Relaxed structures from a DFT study of the etch step (*N)2SiF2 + PF5(g) → (*N)SiF3 + *N(PF4) (PF5 breaking the Si-N back bond; once the site has reacted with 1 HF; the site also has a dative bond to *NH2) on β-Si3N4(0001) with 6.0 NH2 and 6.0 NH per nm²

They can include metastable forms, forms that only their symmetry keeps from distorting, and reference structures, such as a clean host or a free molecule. Many lattices were held, and may come from another functional. Learned potentials proposed many of the starting structures, and made any amorphous part.

A slab (7 F, 44 H, 68 N, 1 P and 45 Si atoms), relaxed in r2SCAN+rVV10 with the first 60 atoms held:
165
Lattice="13.1581 0 0 -6.5791 11.3953 0 0 0 27.5" pbc="T T F"
H 10.907 0.976 6
H 6.859 1.361 6
H 1.971 1.461 6
H 4.328 4.775 6
H 0.28 5.159 6
H 8.55 5.26 6
H -2.251 8.573 6
H 6.859 8.958 6
H 1.971 9.058 6
H 4.546 1.866 6.36
H -0.657 2.727 6.36
H 9.269 3.005 6.359
H -2.033 5.664 6.36
H 5.922 6.525 6.36
H 2.689 6.803 6.359
H 4.546 9.463 6.36
H -0.657 10.323 6.36
H -3.89 10.602 6.359
N 8.772 0 7.197
Si 10.487 0.212 7.197
Si 7.731 1.379 7.197
Si 1.52 2.207 7.197
N -0.203 2.392 7.197
N 4.609 2.426 7.197
N 8.752 2.779 7.197
N 2.193 3.798 7.197
Si 3.908 4.011 7.197
Si 1.152 5.177 7.197
Si 8.099 6.006 7.197
N -1.97 6.225 7.197
N 6.376 6.191 7.197
N 2.173 6.577 7.197
N -4.386 7.597 7.197
Si -2.672 7.809 7.197
Si 7.731 8.975 7.197
Si 1.52 9.804 7.197
N -0.203 9.989 7.197
N 4.609 10.023 7.197
N -4.406 10.375 7.197
N 4.386 0 8.649
N 10.985 1.02 8.649
N 1.97 1.372 8.649
N 6.783 1.406 8.649
Si 5.059 1.591 8.649
Si -1.152 2.42 8.649
Si 9.251 3.586 8.649
N -2.193 3.799 8.649
N 4.406 4.818 8.649
N 0.203 5.205 8.649
N 8.549 5.171 8.649
Si -1.52 5.389 8.649
Si 5.427 6.218 8.649
Si 2.672 7.384 8.649
N 4.386 7.597 8.649
N -2.173 8.617 8.649
N 1.97 8.969 8.649
N 6.782 9.003 8.649
Si 5.059 9.188 8.649
Si -1.152 10.017 8.649
Si -3.908 11.183 8.649
Si 10.493 0.189 10.093
Si 7.744 1.373 10.093
Si 1.516 2.192 10.144
N -0.216 2.399 10.084
N 4.626 2.42 10.092
N 8.765 2.782 10.094
N 2.196 3.788 10.121
Si 3.91 4 10.097
Si 1.165 5.173 10.096
Si 8.085 6.015 10.097
N -1.95 6.219 10.095
N 6.362 6.193 10.091
N 2.172 6.588 10.093
N -4.384 7.601 10.126
Si -2.664 7.804 10.104
Si 7.741 8.995 10.102
Si 1.498 9.797 10.101
N -0.224 9.99 10.098
N 4.623 10.008 10.097
N -4.403 10.401 10.106
N 2.2 11.383 10.119
N 6.812 1.378 11.54
Si 5.096 1.599 11.549
Si -1.201 2.419 11.482
Si 9.239 3.609 11.541
N 4.387 4.83 11.535
N 8.534 5.18 11.549
Si 5.411 6.211 11.547
N 6.789 8.984 11.549
N 10.99 0.998 11.555
N 1.905 1.386 11.625
N -2.199 3.812 11.63
N 0.226 5.167 11.555
Si -1.489 5.397 11.552
Si 2.658 7.39 11.558
N -2.175 8.607 11.556
N 1.944 8.965 11.555
Si 5.078 9.174 11.554
Si -1.182 10.021 11.559
Si -3.935 11.224 11.586
N 4.377 0.022 11.654
N 4.376 7.597 11.651
N -0.208 2.417 12.934
N 4.738 2.545 12.921
N 8.749 2.719 12.914
N 6.414 6.201 12.932
N -1.999 6.264 12.931
N 2.159 6.513 12.944
N -0.172 10.005 12.941
N 4.569 10.039 12.944
N -4.457 10.306 12.929
Si 10.454 0.196 13.006
Si 7.72 1.358 13.012
Si 3.925 4.038 13.002
Si 1.18 5.119 13.013
Si 8.107 6.003 13.011
Si -2.682 7.835 13.025
Si 7.715 8.935 13.017
Si 1.518 9.796 13.013
N 2.18 11.386 13.149
N 2.227 3.757 13.165
N 8.775 7.578 13.179
Si 1.628 2.136 13.274
H -0.393 3.3 13.448
H -0.713 1.76 13.581
H -2.353 5.627 13.641
H 2.916 6.473 13.63
H 6.084 6.885 13.616
H 4.118 9.398 13.602
H 4.431 1.914 13.655
H -3.864 10.467 13.735
H -0.536 10.638 13.651
H 9.187 3.07 13.756
F 2.811 1.189 13.952
N 11.109 0.965 14.419
N 4.31 4.949 14.425
N 0.153 4.975 14.386
N 8.617 5.147 14.444
N -2.242 8.697 14.446
N 6.71 8.82 14.421
N 2.102 8.98 14.416
N 6.789 1.314 14.461
H 5.283 5.185 14.568
H 1.793 8.032 14.575
H -1.267 8.86 14.647
H 6.031 9.555 14.559
H 6.17 2.078 14.687
H 8.021 4.376 14.72
H -0.492 5.703 14.65
H 10.591 1.664 14.931
F 1.005 2.115 14.865
H 11.649 0.394 15.054
H 0.475 4.406 15.156
H 8.726 5.774 15.233
H 7.26 0.946 15.276
H 3.912 4.545 15.264
H -2.777 8.498 15.278
H 7.212 8.622 15.276
H 2.094 9.524 15.269
F 2.095 6.938 16.763
F 2.143 4.243 16.874
F 0.523 5.591 17.535
P 2.106 5.621 17.564
F 3.689 5.648 17.585
F 2.08 5.692 19.103

A slab (7 F, 44 H, 68 N, 1 P and 45 Si atoms), relaxed in r2SCAN+rVV10 with the first 60 atoms held:
165
Lattice="13.1581 0 0 -6.5791 11.3953 0 0 0 27.5" pbc="T T F"
H 10.907 0.976 6
H 6.859 1.361 6
H 1.971 1.461 6
H 4.328 4.775 6
H 0.28 5.159 6
H 8.55 5.26 6
H -2.251 8.573 6
H 6.859 8.958 6
H 1.971 9.058 6
H 4.546 1.866 6.36
H -0.657 2.727 6.36
H 9.269 3.005 6.359
H -2.033 5.664 6.36
H 5.922 6.525 6.36
H 2.689 6.803 6.359
H 4.546 9.463 6.36
H -0.657 10.323 6.36
H -3.89 10.602 6.359
N 8.772 0 7.197
Si 10.487 0.212 7.197
Si 7.731 1.379 7.197
Si 1.52 2.207 7.197
N -0.203 2.392 7.197
N 4.609 2.426 7.197
N 8.752 2.779 7.197
N 2.193 3.798 7.197
Si 3.908 4.011 7.197
Si 1.152 5.177 7.197
Si 8.099 6.006 7.197
N -1.97 6.225 7.197
N 6.376 6.191 7.197
N 2.173 6.577 7.197
N -4.386 7.597 7.197
Si -2.672 7.809 7.197
Si 7.731 8.975 7.197
Si 1.52 9.804 7.197
N -0.203 9.989 7.197
N 4.609 10.023 7.197
N -4.406 10.375 7.197
N 4.386 0 8.649
N 10.985 1.02 8.649
N 1.97 1.372 8.649
N 6.783 1.406 8.649
Si 5.059 1.591 8.649
Si -1.152 2.42 8.649
Si 9.251 3.586 8.649
N -2.193 3.799 8.649
N 4.406 4.818 8.649
N 0.203 5.205 8.649
N 8.549 5.171 8.649
Si -1.52 5.389 8.649
Si 5.427 6.218 8.649
Si 2.672 7.384 8.649
N 4.386 7.597 8.649
N -2.173 8.617 8.649
N 1.97 8.969 8.649
N 6.782 9.003 8.649
Si 5.059 9.188 8.649
Si -1.152 10.017 8.649
Si -3.908 11.183 8.649
N 8.749 0.012 10.118
Si 10.465 0.211 10.096
Si 7.725 1.411 10.109
Si 1.516 2.176 10.145
N -0.223 2.403 10.101
N 4.608 2.425 10.085
N 8.756 2.809 10.103
Si 3.905 4.01 10.125
Si 1.159 5.184 10.146
Si 8.084 5.992 10.098
N -1.915 6.219 10.111
N 6.361 6.164 10.083
N 2.174 6.593 10.091
N 8.785 7.569 10.118
Si -2.659 7.795 10.098
Si 7.743 8.946 10.087
Si 1.505 9.815 10.092
N -0.214 9.989 10.084
N 4.621 10.037 10.086
N -4.339 10.306 10.057
N 2.184 3.787 10.196
Si -3.817 11.177 11.437
N 10.852 1.073 11.547
N 1.962 1.272 11.514
Si -1.226 2.398 11.497
Si 5.418 6.232 11.541
Si 2.704 7.443 11.511
N -2.186 8.643 11.539
N 6.799 8.943 11.525
N 1.946 8.99 11.543
Si 5.086 9.219 11.548
Si -1.134 10.012 11.546
N 4.435 0.013 11.646
N 6.773 1.472 11.56
Si 5.05 1.64 11.564
Si 9.244 3.614 11.571
N 4.379 4.831 11.588
N 8.558 5.193 11.553
Si -1.477 5.406 11.589
N 4.41 7.632 11.591
N -2.179 3.818 11.683
N 0.263 5.221 11.676
F 13.074 0.001 12.022
H 0.572 3.103 12.818
N -0.087 2.323 12.872
N 4.455 2.512 12.911
N -2.056 6.299 12.917
N 6.478 6.301 12.87
N 2.308 6.578 12.897
N -0.164 9.994 12.941
N 4.488 10.052 12.92
N -4.523 10.502 12.93
Si 10.413 0.237 13.014
Si 0.995 0.784 12.987
Si 7.684 1.393 13.029
N 8.721 2.759 12.96
Si 8.156 6.074 12.987
Si -2.674 7.884 13.011
Si 7.683 8.981 12.996
Si 1.53 9.805 13.021
Si 3.926 4.126 13.129
N 8.714 0.019 13.172
Si 1.148 5.413 13.212
N -4.368 7.684 13.153
H 3.995 1.866 13.543
H 9.472 2.745 13.648
H 3.043 6.62 13.602
H 6.127 6.97 13.559
H 4.044 9.409 13.577
H -0.497 10.697 13.604
H -0.63 2.457 13.726
H -2.404 5.691 13.659
H -3.808 10.484 13.664
N 2.196 4.065 13.784
F 2.142 1.442 14.041
H 5.589 5.288 14.322
H -0.416 6.701 14.278
F 0.207 0.279 14.376
N 10.854 1.169 14.412
N 6.649 1.313 14.401
N 4.595 5.116 14.364
N 8.689 5.261 14.416
N -2.265 8.797 14.411
N 6.693 8.872 14.392
N 2.087 8.988 14.432
H 5.946 2.028 14.536
N 0.243 5.98 14.547
H 6.063 9.648 14.548
H 8.342 4.321 14.553
H 1.743 8.059 14.647
H -1.304 9.049 14.59
H 11.741 0.932 14.842
H 10.131 1.165 15.121
F 0.384 3.436 15.198
H -0.222 5.346 15.176
H 7.216 8.68 15.237
H 7.069 1.029 15.275
P 1.999 3.363 15.312
H 4.291 4.945 15.309
H 8.604 5.805 15.265
H -2.751 8.533 15.258
H 2.113 9.562 15.264
F 3.547 2.944 15.43
F 1.725 2.185 16.334
F 2.114 4.533 16.339

A slab (7 F, 44 H, 68 N, 1 P and 45 Si atoms), relaxed in r2SCAN+rVV10 with the first 60 atoms held:
165
Lattice="13.1581 0 0 -6.5791 11.3953 0 0 0 27.5" pbc="T T F"
H 10.907 0.976 6
H 6.859 1.361 6
H 1.971 1.461 6
H 4.328 4.775 6
H 0.28 5.159 6
H 8.55 5.26 6
H -2.251 8.573 6
H 6.859 8.958 6
H 1.971 9.058 6
H 4.546 1.866 6.36
H -0.657 2.727 6.36
H 9.269 3.005 6.359
H -2.033 5.664 6.36
H 5.922 6.525 6.36
H 2.689 6.803 6.359
H 4.546 9.463 6.36
H -0.657 10.323 6.36
H -3.89 10.602 6.359
N 8.772 0 7.197
Si 10.487 0.212 7.197
Si 7.731 1.379 7.197
Si 1.52 2.207 7.197
N -0.203 2.392 7.197
N 4.609 2.426 7.197
N 8.752 2.779 7.197
N 2.193 3.798 7.197
Si 3.908 4.011 7.197
Si 1.152 5.177 7.197
Si 8.099 6.006 7.197
N -1.97 6.225 7.197
N 6.376 6.191 7.197
N 2.173 6.577 7.197
N -4.386 7.597 7.197
Si -2.672 7.809 7.197
Si 7.731 8.975 7.197
Si 1.52 9.804 7.197
N -0.203 9.989 7.197
N 4.609 10.023 7.197
N -4.406 10.375 7.197
N 4.386 0 8.649
N 10.985 1.02 8.649
N 1.97 1.372 8.649
N 6.783 1.406 8.649
Si 5.059 1.591 8.649
Si -1.152 2.42 8.649
Si 9.251 3.586 8.649
N -2.193 3.799 8.649
N 4.406 4.818 8.649
N 0.203 5.205 8.649
N 8.549 5.171 8.649
Si -1.52 5.389 8.649
Si 5.427 6.218 8.649
Si 2.672 7.384 8.649
N 4.386 7.597 8.649
N -2.173 8.617 8.649
N 1.97 8.969 8.649
N 6.782 9.003 8.649
Si 5.059 9.188 8.649
Si -1.152 10.017 8.649
Si -3.908 11.183 8.649
N 8.777 0.002 10.131
Si 10.495 0.197 10.103
Si 7.735 1.387 10.106
Si 1.518 2.219 10.08
N -0.215 2.404 10.101
N 4.617 2.413 10.097
N 8.767 2.789 10.102
N 2.195 3.804 10.106
Si 3.917 4.001 10.102
Si 1.161 5.192 10.097
Si 8.084 6.009 10.102
N -1.963 6.215 10.091
N 6.358 6.185 10.097
N 2.177 6.595 10.097
N 8.77 7.596 10.122
Si -2.67 7.802 10.103
Si 7.733 8.98 10.103
Si 1.505 9.805 10.104
N -0.219 9.992 10.095
N 4.62 10.011 10.098
N -4.404 10.384 10.09
N 1.955 1.377 11.518
Si -1.191 2.424 11.522
N 0.213 5.196 11.547
N 4.38 0 11.645
N 11.007 1.001 11.57
N 6.795 1.41 11.559
Si 5.075 1.583 11.559
Si 9.24 3.613 11.557
N 4.404 4.799 11.557
N 8.539 5.185 11.558
Si -1.502 5.408 11.554
Si 5.413 6.2 11.562
Si 2.662 7.404 11.563
N 4.381 7.591 11.65
N -2.178 8.604 11.552
N 1.954 8.978 11.556
N 6.788 8.994 11.551
Si 5.075 9.174 11.558
Si -1.169 10.003 11.559
Si -3.916 11.183 11.551
N -2.189 3.811 11.654
N 4.547 2.455 12.934
N 8.753 2.724 12.927
N 6.412 6.189 12.948
N -2.015 6.274 12.928
N 2.152 6.542 12.947
N -0.16 10.003 12.934
N 4.56 10.035 12.944
N -4.46 10.337 12.917
Si 10.463 0.2 13.027
Si 7.719 1.367 13.032
Si 1.617 2.22 12.961
N -0.166 2.409 13.017
Si 3.892 4.034 13.029
Si 1.137 5.181 13.02
Si 8.109 6.016 13.025
Si -2.69 7.848 13.033
Si 7.709 8.958 13.027
Si 1.53 9.802 13.026
N 2.176 3.802 13.089
N 8.764 0.003 13.157
N 8.767 7.601 13.164
H -0.336 3.294 13.562
H -2.354 5.637 13.646
H 6.07 6.854 13.645
H 4.125 9.395 13.612
H -0.669 1.707 13.659
H 4.331 1.845 13.717
H 2.894 6.499 13.65
H -3.904 10.532 13.744
H -0.542 10.605 13.662
H 9.155 3.102 13.776
F 2.082 1.327 14.177
N 11.17 0.972 14.406
N 0.116 4.987 14.376
N 8.638 5.176 14.45
N -2.25 8.713 14.443
N 6.719 8.858 14.431
N 2.109 9.003 14.434
N 6.759 1.332 14.454
N 4.245 4.904 14.458
H -0.55 5.713 14.598
H 1.798 8.064 14.638
H 6.045 9.596 14.575
H 6.136 2.097 14.672
H 5.199 5.144 14.677
H -1.278 8.85 14.675
H 8.039 4.431 14.785
H 10.729 1.739 14.896
H 11.663 0.406 15.086
H 0.527 4.605 15.225
H 8.843 5.797 15.224
H 7.211 0.98 15.287
H 3.731 4.585 15.275
H -2.818 8.591 15.269
H 7.22 8.669 15.291
H 2.159 9.567 15.271
F 0.146 2.281 15.85
F 2.167 3.34 16.11
F 1.846 1.239 16.979
P 1.094 2.645 17.154
F 0.331 4.08 17.234
F 0.001 1.988 18.115
F 2.027 3.045 18.379

A slab (7 F, 44 H, 68 N, 1 P and 45 Si atoms), relaxed in r2SCAN+rVV10 with the first 60 atoms held:
165
Lattice="13.1581 0 0 -6.5791 11.3953 0 0 0 27.5" pbc="T T F"
H 10.907 0.976 6
H 6.859 1.361 6
H 1.971 1.461 6
H 4.328 4.775 6
H 0.28 5.159 6
H 8.55 5.26 6
H -2.251 8.573 6
H 6.859 8.958 6
H 1.971 9.058 6
H 4.546 1.866 6.36
H -0.657 2.727 6.36
H 9.269 3.005 6.359
H -2.033 5.664 6.36
H 5.922 6.525 6.36
H 2.689 6.803 6.359
H 4.546 9.463 6.36
H -0.657 10.323 6.36
H -3.89 10.602 6.359
N 8.772 0 7.197
Si 10.487 0.212 7.197
Si 7.731 1.379 7.197
Si 1.52 2.207 7.197
N -0.203 2.392 7.197
N 4.609 2.426 7.197
N 8.752 2.779 7.197
N 2.193 3.798 7.197
Si 3.908 4.011 7.197
Si 1.152 5.177 7.197
Si 8.099 6.006 7.197
N -1.97 6.225 7.197
N 6.376 6.191 7.197
N 2.173 6.577 7.197
N -4.386 7.597 7.197
Si -2.672 7.809 7.197
Si 7.731 8.975 7.197
Si 1.52 9.804 7.197
N -0.203 9.989 7.197
N 4.609 10.023 7.197
N -4.406 10.375 7.197
N 4.386 0 8.649
N 10.985 1.02 8.649
N 1.97 1.372 8.649
N 6.783 1.406 8.649
Si 5.059 1.591 8.649
Si -1.152 2.42 8.649
Si 9.251 3.586 8.649
N -2.193 3.799 8.649
N 4.406 4.818 8.649
N 0.203 5.205 8.649
N 8.549 5.171 8.649
Si -1.52 5.389 8.649
Si 5.427 6.218 8.649
Si 2.672 7.384 8.649
N 4.386 7.597 8.649
N -2.173 8.617 8.649
N 1.97 8.969 8.649
N 6.782 9.003 8.649
Si 5.059 9.188 8.649
Si -1.152 10.017 8.649
Si -3.908 11.183 8.649
N 8.776 0.001 10.129
Si 10.494 0.195 10.101
Si 7.736 1.387 10.105
Si 1.518 2.217 10.085
N -0.215 2.401 10.101
N 4.615 2.412 10.097
N 8.765 2.789 10.101
N 2.195 3.802 10.111
Si 3.917 4.001 10.102
Si 1.162 5.191 10.097
Si 8.083 6.008 10.103
N -1.964 6.215 10.089
N 6.358 6.183 10.098
N 2.179 6.593 10.096
N 8.769 7.596 10.122
Si -2.671 7.801 10.102
Si 7.733 8.981 10.104
Si 1.505 9.804 10.103
N -0.219 9.992 10.095
N 4.62 10.01 10.098
N -4.405 10.387 10.093
N 1.952 1.378 11.531
Si -1.195 2.421 11.52
N 0.213 5.195 11.545
N 4.38 0 11.645
N 11.003 0.999 11.567
N 6.794 1.41 11.557
Si 5.075 1.583 11.557
Si 9.239 3.612 11.557
N -2.191 3.809 11.65
N 4.402 4.799 11.558
N 8.537 5.185 11.559
Si -1.503 5.404 11.551
Si 5.415 6.198 11.564
Si 2.665 7.404 11.559
N 4.384 7.589 11.649
N -2.179 8.604 11.55
N 1.953 8.976 11.553
N 6.791 8.997 11.555
Si 5.077 9.173 11.559
Si -1.17 10.003 11.557
Si -3.916 11.185 11.556
N 4.545 2.455 12.93
N 8.753 2.718 12.924
N -2.017 6.269 12.922
N 2.156 6.542 12.941
N -0.163 9.998 12.933
N 4.559 10.032 12.942
N -4.455 10.341 12.925
Si 10.458 0.195 13.022
Si 7.719 1.361 13.029
Si 1.606 2.222 12.973
N -0.175 2.408 13.015
Si 3.888 4.033 13.029
Si 1.133 5.187 13.02
Si 8.113 6.015 13.03
N 6.414 6.188 12.951
Si -2.688 7.843 13.029
Si 7.712 8.961 13.033
Si 1.527 9.795 13.025
N 2.172 3.804 13.11
N -4.389 7.601 13.167
N 2.18 11.391 13.151
H -0.351 3.287 13.564
H -2.346 5.631 13.644
H 2.89 6.51 13.649
H 6.072 6.854 13.647
H 4.14 9.391 13.618
H -0.68 1.699 13.653
H 4.357 1.844 13.718
H -3.877 10.512 13.743
H -0.547 10.593 13.665
H 9.175 3.079 13.771
F 2.054 1.356 14.218
N 11.163 0.959 14.397
N 0.122 5.007 14.377
N 8.648 5.17 14.446
N -2.24 8.706 14.441
N 6.729 8.866 14.443
N 2.1 8.998 14.435
N 6.757 1.331 14.451
N 4.254 4.903 14.455
H -0.548 5.72 14.62
H 1.781 8.063 14.648
H 6.082 9.623 14.608
H 6.167 2.119 14.675
H 5.21 5.142 14.67
H -1.262 8.824 14.657
H 8.065 4.415 14.783
H 10.757 1.744 14.89
H 11.651 0.391 15.077
H 0.536 4.6 15.212
H 8.894 5.766 15.227
H 7.215 0.976 15.28
H 3.731 4.627 15.28
H -2.775 8.505 15.275
H 7.239 8.658 15.293
H 2.16 9.567 15.268
F -0.087 2.356 15.731
F 1.686 3.56 16.523
F 1.355 1.395 17.213
P 0.46 2.724 17.244
F -0.44 4.075 17.179
F -0.782 1.913 17.858
F 1.003 3.12 18.681

A slab (7 F, 44 H, 68 N, 1 P and 45 Si atoms), relaxed in r2SCAN+rVV10 with the first 60 atoms held:
165
Lattice="13.1581 0 0 -6.5791 11.3953 0 0 0 27.5" pbc="T T F"
H 10.907 0.976 6
H 6.859 1.361 6
H 1.971 1.461 6
H 4.328 4.775 6
H 0.28 5.159 6
H 8.55 5.26 6
H -2.251 8.573 6
H 6.859 8.958 6
H 1.971 9.058 6
H 4.546 1.866 6.36
H -0.657 2.727 6.36
H 9.269 3.005 6.359
H -2.033 5.664 6.36
H 5.922 6.525 6.36
H 2.689 6.803 6.359
H 4.546 9.463 6.36
H -0.657 10.323 6.36
H -3.89 10.602 6.359
N 8.772 0 7.197
Si 10.487 0.212 7.197
Si 7.731 1.379 7.197
Si 1.52 2.207 7.197
N -0.203 2.392 7.197
N 4.609 2.426 7.197
N 8.752 2.779 7.197
N 2.193 3.798 7.197
Si 3.908 4.011 7.197
Si 1.152 5.177 7.197
Si 8.099 6.006 7.197
N -1.97 6.225 7.197
N 6.376 6.191 7.197
N 2.173 6.577 7.197
N -4.386 7.597 7.197
Si -2.672 7.809 7.197
Si 7.731 8.975 7.197
Si 1.52 9.804 7.197
N -0.203 9.989 7.197
N 4.609 10.023 7.197
N -4.406 10.375 7.197
N 4.386 0 8.649
N 10.985 1.02 8.649
N 1.97 1.372 8.649
N 6.783 1.406 8.649
Si 5.059 1.591 8.649
Si -1.152 2.42 8.649
Si 9.251 3.586 8.649
N -2.193 3.799 8.649
N 4.406 4.818 8.649
N 0.203 5.205 8.649
N 8.549 5.171 8.649
Si -1.52 5.389 8.649
Si 5.427 6.218 8.649
Si 2.672 7.384 8.649
N 4.386 7.597 8.649
N -2.173 8.617 8.649
N 1.97 8.969 8.649
N 6.782 9.003 8.649
Si 5.059 9.188 8.649
Si -1.152 10.017 8.649
Si -3.908 11.183 8.649
Si 10.493 0.189 10.093
Si 7.744 1.373 10.093
Si 1.516 2.192 10.144
N -0.216 2.4 10.083
N 4.626 2.421 10.092
N 8.765 2.782 10.094
N 2.196 3.788 10.121
Si 3.91 4.001 10.097
Si 1.165 5.173 10.096
Si 8.085 6.015 10.097
N -1.95 6.219 10.095
N 6.362 6.193 10.091
N 2.172 6.588 10.094
N -4.383 7.601 10.126
Si -2.664 7.804 10.104
Si 7.741 8.995 10.102
Si 1.498 9.797 10.101
N -0.224 9.99 10.098
N 4.624 10.008 10.097
N -4.403 10.401 10.106
N 2.2 11.383 10.119
N 6.812 1.378 11.54
Si 5.097 1.599 11.549
Si -1.201 2.419 11.482
Si 9.239 3.609 11.541
N 4.386 4.831 11.535
N 8.535 5.18 11.549
Si 5.412 6.211 11.547
N 6.789 8.983 11.549
N 10.99 0.998 11.555
N 1.905 1.386 11.625
N -2.199 3.812 11.629
N 0.227 5.167 11.556
Si -1.489 5.397 11.552
Si 2.658 7.39 11.558
N -2.175 8.607 11.556
N 1.944 8.965 11.555
Si 5.078 9.174 11.554
Si -1.182 10.021 11.559
Si -3.935 11.224 11.586
N 4.377 0.022 11.654
N 4.376 7.597 11.652
N -0.208 2.419 12.934
N 4.74 2.546 12.921
N 8.749 2.72 12.915
N 6.414 6.2 12.933
N -1.998 6.264 12.93
N 2.159 6.513 12.945
N -0.171 10.005 12.94
N 4.57 10.039 12.945
N -4.458 10.307 12.929
Si 10.455 0.197 13.006
Si 7.721 1.359 13.012
Si 3.925 4.038 13.002
Si 1.18 5.119 13.013
Si 8.107 6.003 13.011
Si -2.682 7.835 13.025
Si 7.715 8.935 13.017
Si 1.519 9.797 13.012
N 2.181 11.387 13.148
N 2.227 3.757 13.165
N 8.776 7.579 13.179
Si 1.629 2.135 13.273
H -0.393 3.302 13.446
H -0.713 1.763 13.58
H -2.347 5.627 13.643
H 2.916 6.471 13.63
H 6.084 6.885 13.617
H 4.12 9.4 13.603
H 4.435 1.915 13.655
H -3.865 10.469 13.736
H -0.537 10.637 13.651
H 9.183 3.074 13.757
F 2.814 1.19 13.951
N 11.107 0.966 14.419
N 4.308 4.949 14.426
N 0.155 4.974 14.388
N 8.617 5.148 14.444
N -2.24 8.696 14.446
N 6.711 8.819 14.421
N 2.103 8.98 14.414
N 6.79 1.313 14.462
H 5.281 5.184 14.571
H 1.797 8.03 14.566
H -1.264 8.856 14.645
H 6.033 9.555 14.562
H 6.173 2.078 14.689
H 8.017 4.381 14.725
H -0.486 5.703 14.658
H 10.585 1.661 14.933
F 1.004 2.11 14.864
H 11.655 0.401 15.052
H 0.478 4.402 15.155
H 8.732 5.776 15.232
H 7.263 0.947 15.276
H 3.908 4.546 15.264
H -2.773 8.494 15.279
H 7.214 8.619 15.276
H 2.086 9.52 15.269
F 2.039 6.947 16.725
F 2.178 4.263 16.903
F 0.516 5.569 17.54
P 2.097 5.654 17.562
F 3.678 5.735 17.58
F 2.071 5.765 19.1
